First-principles data

[ωB97X-D3(BJ)] bimolecular gas-phase exchange Ni(CH2CHCH2)2 + AlCl3 → Ni(CH2CHCH2)Cl + Al(CH2CHCH2)Cl2: transition-state entropy at 298 K and 1 bar (relative to the separated reactants, singlet path, step 1 of 2) = -169.9 J/(mol K), zero-point contribution to the transition-state enthalpy (relative to the separated reactants, singlet path, step 1 of 2) = 4.0 kJ/mol
[optB88-vdW//rev-vdW-DF2] reaction MoO(PhMe)* → Mo(PhMe)* + O* on Mo(110) (remark: the same calculation in rev-vdW-DF2 missed its lab check; the saddle has no imaginary mode on a rigid slab): activation barrier from the adsorbed reactant = 0.74 eV
[HSE06 hybrid DFT] monoclinic hafnium oxide, Ru(i), charge +3, spin 1/2, about Ci symmetry, nucleus: Ru with 6 O at 1.98 to 2.18 Å and 2 Hf at 2.58 Å, part of the defect and with the most spin (remark: transition-metal guests' couplings missed their lab check; the orbital term is left out, and may be large): principal ¹⁰¹Ru hyperfine value (smallest in size) = 43.7 MHz, principal ¹⁰¹Ru hyperfine value (middle in size) = 51.2 MHz, principal ¹⁰¹Ru hyperfine value (largest in size) = 154 MHz, core-polarization part of the isotropic ¹⁰¹Ru hyperfine coupling = 21.5 MHz
[DFT (PBEsol)] a single Ru adatom on Ru(0001) with Co in a quarter of its top layer (remark: the same calculation in r2SCAN+rVV10 missed its lab check on metal adatoms; the added element's arrangement is assumed): adsorption energy from the free atom (negative if bound) = -6.352 eV